Calculated properties

[r²SCAN] ordered Ga₀.₂₅Al₀.₇₅As₀.₅Sb₀.₅ (P3m1) (remark: doubtful: the gap is so narrow that the bands may be crossed or inverted): calculated minimum direct energy gap = 0.102 eV
[r²SCAN] Cs2MoCl4Br2 (I4/mmm), Rb substituting for Cs, 1 in 8: unit cell dimension a = 7.403 Å, c-axis lattice parameter = 10.71 Å, average nearest-neighbor distance at the 12-coordinate dopant site = 3.697 Å, relative change in volume per atom = -0.940 %
[GGA-PBEsol] GaCu₂AuS₄ (I4̄2m): density of states within about 0.4 eV of the Fermi energy = 0.564 states/eV per atom
[r²SCAN] NiCo₃As₃S₅ (R3), substitutional chromium on the cobalt site, 1 in 6: unit cell dimension a = 7.836 Å, c-axis lattice parameter = 9.756 Å, average nearest-neighbor distance at the 6-coordinate dopant site = 2.306 Å, relative change in volume per atom = 0.276 %
[HSE] beta-molybdenum disilicide, substitutional ruthenium on the silicon site, 1 in 18 (remark: doubtful: it includes the strain energy of another functional's geometry): ΔE_sub = 2.3 eV
[HSE] Zr6V5BiC2 (R3m), far pair (remark: doubtful: it includes the strain energy of another functional's geometry): pair interaction energy E_int (negative values indicate attraction) = 0.720 eV
[r²SCAN] Fe₄Bi₂O₉ (Pbam), substitutional phosphorus on the oxygen site (site 1 of 4), 1 in 18 (remark: not the ground state; doubtful: the run may have ended in a false, metastable or unconverged electronic or spin state): net magnetic moment of the simulation cell (spin only) = 35 μ_B
[r²SCAN] Ga₃AuSc₄ (P4/mmm), substitutional platinum on the gold site, 1 in 4: unit cell dimension a = 3.365 Å, c-axis lattice parameter = 13.26 Å, average nearest-neighbor distance at the 8-coordinate dopant site = 2.864 Å, relative change in volume per atom = -0.606 %
[HSE] CuPd₄Ca₂As₃ (P4̄m2), neutral calcium on the palladium site (site 2 of 3), 30-atom cell: density of states within about 0.4 eV of the Fermi energy = 0.290 states/eV per atom
[r²SCAN] VTaO₅ (P4/n), (100) surface plane, 6.8 Å film: conduction band minimum below the vacuum level = 5.1 eV
[HSE] SnPd₈As₂ (P1̄): density of states within about 0.4 eV of the Fermi energy = 0.287 states/eV per atom
[LDA] IrCo3Al4 (P4/mmm): largest on-site spin moment = 0.000 μ_B